DFT results

Formula & Symmetry & System & Theory & Remark & Result \\
\hline
V4Rh & I4/m & - & r2SCAN+SOC & - & atomic volume 13.2 A^3/atom \\
3R-silver gallium oxide & - & - & r2SCAN meta-GGA & - & lowest ω$_{opt}$(Γ) (< 0 if imaginary) 80.48 1/cm \\
MgSc2N & P63/mmc & - & PET-OMat-S (machine-learned potential) & - & Hill-averaged shear modulus G$_{H}$ 35.83 GPa; Young's modulus (Voigt–Reuss–Hill average) 92.54 GPa; stiffness matrix element C11 161.3 GPa; stiffness matrix element C12 57.73 GPa; stiffness matrix element C13 23.90 GPa; stiffness matrix element C33 139.7 GPa \\
tetragonal AgIr$_{7}$ & #123 & -1.5% biaxial strain in the (110) plane & DFT (PBEsol) & - & atomic volume 14.1 A^3/atom \\
Nb & Fddd & +1.5% biaxial strain in the (010) plane & optB88-vdW & - & N(E) within ~0.2 eV of E$_{F}$ 1.133 states/eV per atom; mean magnitude of the group velocity on the Fermi surface 5.415 10⁵ m/s; mean in-plane normal stress in the tension-positive convention 2.569 GPa \\
tetragonal strontium thioaluminate (SrAl$_{2}$S$_{4}$) & #97 & - & HSE06 hybrid DFT & - & lowest ω$_{opt}$(Γ) (< 0 if imaginary) 61.27 1/cm \\
cubic AgTeF$_{6}$ & #225 & +2.4% biaxial strain in the (111) plane & MS-B86bl & - & N(E) within ~0.2 eV of E$_{F}$ 0.192 states/eV per atom; strain energy 1.237 meV atom⁻¹; mean in-plane normal stress in the tension-positive convention 0.527 GPa \\
LaTi2CoPd & I4mm & - & DFT (PBEsol) & - & atomic volume 18.6 A^3/atom \\
Ni4Sn5Ge3 & P-43m & - & r2SCAN meta-GGA & - & atomic volume 18.3 A^3/atom \\
cubic perovskite BaSiO3 & Pm-3m & - & r2SCAN meta-GGA & - & atomic volume 10.9 A^3/atom \\
cubic Cu$_{2}$Ge & #225 & - & WC & without LO-TO splitting & highest-frequency Γ mode without LO–TO splitting 215 1/cm \\
trigonal Al$_{3}$B$_{3}$As$_{4}$Sb$_{2}$ & #156 & +1.5% biaxial strain in the (0001) plane & AM05 & doubtful: the k-mesh, or the interpolation on it, may be too coarse & atomic volume 20.2 A^3/atom \\
In3Al2GaSb6 & P31m & - & DFT (PBEsol) & - & Hill-averaged shear modulus G$_{H}$ 24.05 GPa; Young's modulus (Voigt–Reuss–Hill average) 61.66 GPa; maximum zone-centre vibrational frequency of the computational cell 297.8 1/cm; mixing energy relative to InGaSb$_{2}$ and InAlSb$_{2}$ in the P3m1 structure 1.419 meV atom⁻¹; ν$_{VRH}$ 0.282; empirical Vickers hardness estimate 3.632 GPa \\
tetragonal La$_{4}$Au$_{3}$Li & #123 & - & r2SCAN meta-GGA & - & enthalpy of formation -0.62 eV atom⁻¹ \\
monoclinic Ti$_{2}$V$_{2}$N$_{3}$ & #12 & - & MACE-MPA-0 (machine-learned potential) & without LO-TO splitting & highest-frequency Γ mode without LO–TO splitting 534 1/cm \\
HfTiAsP & P-6m2 & - & MACE-MPA-0 (machine-learned potential) & - & bulk modulus B$_{0}$ 131 GPa \\
rhombohedral InGa$_{4}$P$_{3}$Sb$_{2}$ & #160 & +3% biaxial strain in the (0001) plane & r2SCAN+D3(BJ)-ATM & - & strain energy 19.30 meV atom⁻¹; mean in-plane normal stress in the tension-positive convention 4.009 GPa \\
tetragonal PdPtNi$_{2}$GeSi & #99 & - & r2SCAN+rVV10 & - & N(E) within ~0.4 eV of E$_{F}$ 0.197 states/eV per atom; mixing energy relative to Pt$_{2}$Ni$_{2}$GeSi and Pd$_{2}$Ni$_{2}$GeSi in the P4mm structure -13.37 meV atom⁻¹ \\
hexagonal Ca$_{2}$Cu$_{2}$PAs & #187 & +1.6% uniaxial strain along [1-100] & HSE06 hybrid DFT & - & theoretical smallest direct gap 1.364 eV; strain energy 2.398 meV atom⁻¹; uniaxial stress σ (positive in tension) 2.454 GPa \\
CaSr4 & R-3m & - & r2SCAN meta-GGA & - & enthalpy of formation 0.02 eV atom⁻¹ \\
Zr6InAl & Pm-3 & - & rSCAN & - & atomic volume 21.8 A^3/atom \\
orthorhombic Cu$_{2}$CdSnS$_{2}$Te$_{2}$ & #42 & - & r2SCAN+SOC & - & atomic volume 25.5 A^3/atom \\
hexagonal strontium disilicide (SrSi$_{2}$) & #186 & on the lattice of BaSi2 & HISS+SOC & - & N(E) within ~0.2 eV of E$_{F}$ 0.092 states/eV per atom \\
orthorhombic KAlSeTe & #24 & +3.6% uniaxial strain along [010] & DFT (PBEsol) & without LO-TO splitting & highest-frequency Γ mode without LO–TO splitting 374 1/cm \\